Simulation summary

ordered Ta₁.₅Nb₀.₅Ru₃ (Amm2) by MACE-MPA-0 (machine-learned potential) -> atomic volume 15.8 Å3/atom
Cu3 Pt1 Zn1 (100) surface (C2/m), 8.2 Å thin film by r2SCAN -> DOS near EF (about ±0.2 eV) 0.341 states/eV per atom
In2 Te4 Tl2 Zr1 (P-1) by r2SCAN -> average nearest-neighbor distance around In (CN = 4) 3.259 angstrom
Br1 Cs5 H4 (C2/m), neutral missing cesium atom (next to 6 H), 30-atom supercell, elemental reference states by HSE06 (remark: doubtful: it includes the strain energy of another functional's geometry) -> formation energy 3.17 eV
C4 Ge4 Pb1 Si6 Sn1 (Amm2) by PBEsol -> E_f 0.34 eV per atom
Br4 Cl2 Rb3 Tl3 (Cm) by HSE06 -> E_f -1.49 eV per atom
InSnSb (R3m), Pt substituting for In (site 1 of 2), 1 in 8 by PET-MAD-S 1.6 (machine-learned potential) -> substitution energy E_sub -0.11 eV
Mo5 Ta2 (101) surface (I4/mmm), 9.4 Å thin film by PBEsol -> workfunction 3.84 eV